According to PBEsol+DMFT, MoC (molybdenum monocarbide) (P6$_{3}$/mmc, #194) has a largest long-lived d-shell local moment in the paramagnetic state of 0.091 Bohr magnetons, a max. instantaneous d moment of 1.721 Bohr magnetons and a QP mass enhancement of 1.088.

At the PBEsol+DMFT level, manganese palladium silicide (MnPd$_{5}$Si) (P4/mmm, #123) ((001)-plane biaxial strain: +1.2%) shows a largest long-lived d-shell local moment in the paramagnetic state of 4.138 Bohr magnetons and a max. instantaneous d moment of 4.216 Bohr magnetons.

According to PBEsol+DMFT, BaSrNiSbO$_{6}$ (F$\bar{4}$3m, #216) has a largest long-lived d-shell local moment in the paramagnetic state of 0.658 Bohr magnetons, a max. instantaneous d moment of 1.386 Bohr magnetons and a QP mass enhancement of 2.400.

According to PBEsol+DMFT, intermetallic Fe$_{2}$Co$_{4}$AlZn (P4/nmm, #129) has a largest long-lived d-shell local moment in the paramagnetic state of 2.513 Bohr magnetons and a max. instantaneous d moment of 2.736 Bohr magnetons.

At the PBEsol+DMFT level, nickel vanadium oxide (NiVO$_{4}$) (Imma, #74) ((001)-plane biaxial strain: -1.2%) shows a largest long-lived d-shell local moment in the paramagnetic state of 0.922 Bohr magnetons and a max. instantaneous d moment of 1.429 Bohr magnetons.

According to PBEsol+DMFT, TiCoAl2 (P4/mmm) has a largest long-lived d-shell local moment in the paramagnetic state of 0.307 Bohr magnetons, a max. instantaneous d moment of 1.672 Bohr magnetons and a QP mass enhancement of 1.407.

At the PBEsol+DMFT level, scandium manganese germanide (ScMnGe) (Pnma, #62) shows a largest long-lived d-shell local moment in the paramagnetic state of 2.372 Bohr magnetons and a max. instantaneous d moment of 2.913 Bohr magnetons.

At the PBEsol+DMFT level, intermetallic MoAl$_{2}$ (P6$_{4}$22, #181) shows a largest long-lived d-shell local moment in the paramagnetic state of 0.207 Bohr magnetons, a max. instantaneous d moment of 1.782 Bohr magnetons and a QP mass enhancement of 1.129.